Calculated properties

We ran r²SCAN+rVV10 on CsNa2Sb (space group Fm-3m) and found that its density is 3.90 g/cm^3, its E<sub>hull</sub> (compound itself excluded from the hull) is 35 meV per atom and its cohesive energy is 1.99 eV per atom.

We ran r²SCAN on Al<sub>7</sub>Y<sub>3</sub>C<sub>7</sub> (space group No. 147) and found that its density is 4.05 g/cm^3, its cohesive energy is 5.71 eV per atom and its DOS(E<sub>F</sub>) is 0.145 per eV per atom.

We ran GGA-PBEsol on Bi<sub>2</sub>AgSrO<sub>6</sub> (space group No. 65) and found that its density is 7.56 g/cm^3 and its DOS(E<sub>F</sub>) is 0.29 per eV per atom.

When Y<sub>2</sub>CO (space group No. 166) is calculated with r²SCAN, the density is 5.58 g/cm^3 and the DOS(E<sub>F</sub>) is 0.02 per eV per atom.